Computed values

Formula & Space group & Case & Functional & Remark & Surface energy σ [J m-2] & experiment \\
\hline
CoNi3(100) slab & Imm2, No. 44 & film 3.7 angstroms in thickness & MEAM (force field) & - & 1.95 & - \\
BiLaNi2Sb(100) slab & P4/nmm, No. 129 & film 9.1 angstroms in thickness & DFT (PBEsol) & - & 0.85 & - \\
CdHgS2 & I-42d & (110) surface, 8.3 Å film & DFT-LDA & doubtful: it includes the strain energy of another functional's geometry & 0.41 & - \\
Ag2TlAsS4 & I222 & (010) surface, 6.8 Å film & HSE06 hybrid DFT & doubtful & 0.13 & - \\
Ir5CoAl4 & P4/mmm & (110) surface, 4.2 Å film & DFT (PBEsol) & - & 2.40 & - \\
Ag3CoCu2(11-20) slab & P3m1, No. 156 & film 6.8 angstroms in thickness & HSE06 hybrid DFT & doubtful: it includes the strain energy of another functional's geometry & 0.97 & - \\
PdSiTi(110) slab & Pnma, No. 62 & film 6.4 angstroms in thickness & DFT (PBEsol) & - & 2.35 & - \\
NbNi2Rh(100) slab & Pmmn, No. 59 & film 8.5 angstroms in thickness & HSE06 hybrid DFT & doubtful: it includes the strain energy of another functional's geometry & 2.38 & - \\
Al3PtTi2(100) slab & Cmmm, No. 65 & film 9.5 angstroms in thickness & EAM (force field) & - & 1.18 & - \\
RuNi4 & Immm & (010) surface, 7.1 Å film & PET-OMat-S (machine-learned potential) & - & 2.47 & - \\
InP & P42/mnm & (001) surface, 6.2 Å film & r2SCAN+D3(BJ) & - & 0.86 & InP (F-43m): surface energy 0.86 J/m² (single crystal, (110) face, indentation bend fracture) \\
F6GaNb(001) slab & Fm-3m, No. 225 & film 13.4 angstroms in thickness & DFT (PBEsol) & - & 0.04 & - \\
Mo5Ta(11-20) slab & P-3m1, No. 164 & film 4.5 angstroms in thickness & r2SCAN+SOC & doubtful: it includes the strain energy of another functional's geometry & 2.97 & - \\
Hf2TiMoN2 & Amm2 & (010) surface, 14.9 Å film & HSE06 hybrid DFT & doubtful: it includes the strain energy of another functional's geometry & 2.58 & - \\
MgSc5Se6 & C2/m & (010) surface, 11.5 Å film & r2SCAN+D3(BJ)-ATM & doubtful: it includes the strain energy of another functional's geometry & 1.06 & - \\
CoGdSi3(100) slab & I4mm, No. 107 & film 4.0 angstroms in thickness & CHGNet 0.3.0 (machine-learned potential) & - & 0.85 & - \\
AgClCs2(001) slab & Cmcm, No. 63 & film 4.9 angstroms in thickness & DFT (PBEsol) & - & 0.19 & - \\
Ti2TaMo3 & P4mm & (110) surface, 8.9 Å film & BEEF-vdW & doubtful: it includes the strain energy of another functional's geometry & 2.34 & - \\
Al2As2InSb(100) slab & I-4m2, No. 119 & film 6.3 angstroms in thickness & r2SCAN meta-GGA & - & 0.71 & - \\
Cs2I6Th(0001) slab & P-3m1, No. 164 & film 6.8 angstroms in thickness & HISS & doubtful: it includes the strain energy of another functional's geometry & 0.02 & - \\
Pt3Rh(11-20) slab & R-3m, No. 166 & film 5.5 angstroms in thickness & vdW-DF-cx & doubtful: it includes the strain energy of another functional's geometry & 2.79 & - \\
MoNb4Ta4(110) slab & I4/mmm, No. 139 & film 13.8 angstroms in thickness & DFT (PBEsol) & - & 2.42 & - \\
NTiZr2(11-20) slab & P6_3/mmc, No. 194 & film 7.9 angstroms in thickness & BEEF-vdW & doubtful: it includes the strain energy of another functional's geometry & 1.92 & - \\
Pd3Se2(0001) slab & R32, No. 155 & film 5.2 angstroms in thickness & optB88-vdW & doubtful: it includes the strain energy of another functional's geometry & 1.06 & - \\
As2LaZn(100) slab & P4/nmm, No. 129 & film 4.1 angstroms in thickness & rev-vdW-DF2 & doubtful: it includes the strain energy of another functional's geometry & 0.84 & - \\
Ba3LaO4(010) slab & Pmn2_1, No. 31 & film 7.6 angstroms in thickness & DFT (PBEsol) & - & 0.31 & - \\
CdCu2GeSSe3(010) slab & Cm, No. 8 & film 4.0 angstroms in thickness & PET-OMat-S (machine-learned potential) & - & 0.36 & - \\
As2Cu2Y(11-20) slab & P-3m1, No. 164 & film 6.0 angstroms in thickness & N12 & doubtful: it includes the strain energy of another functional's geometry & 0.92 & - \\
BaPtSr(110) slab & F-43m, No. 216 & film 21.0 angstroms in thickness & r2SCAN+SOC & doubtful: it includes the strain energy of another functional's geometry & 0.49 & - \\
C3Ti3V(001) slab & Cmcm, No. 63 & film 6.5 angstroms in thickness & DFT-LDA & doubtful: it includes the strain energy of another functional's geometry & 2.16 & - \\
Co4Pd2Ni & R3m & (11-20) surface, 5.1 Å film & MACE-MPA-0 (machine-learned potential) & - & 1.89 & - \\
AuCa3Ge2In3(10-10) slab & P-62m, No. 189 & film 6.3 angstroms in thickness & DFT (PBEsol) & - & 0.97 & - \\